* KAgC2 (space group P4/mmm), (110) surface, 6.0 Å film: PET-OMat-S (machine-learned potential) surface energy σ 0.1 J m⁻²